## BaSrO4 [P4/mmm], 1 + 1 superlattice
DFT (PBEsol) results
computed band gap: 2.39 eV

## TaMoN$_2$ [P-6m2]
PW91 results
mean density of states in a window of roughly ±0.4 eV centred on E$_F$: 0.434 states/eV per atom